DFT results

With PBEsol, we obtain for the (100) PtSrGe$_{3}$ surface [I4mm] (4.5 Å thick film) a WF of 4.10 eV. Calculations on the (001) Au surface [Im$\bar{3}$m] (11.6 Å thick film) with revPBE yield a WF of 4.79 eV. As measured, Au (fcc, Fm-3m) has a work function of 5.47 eV (single crystal, (001) face).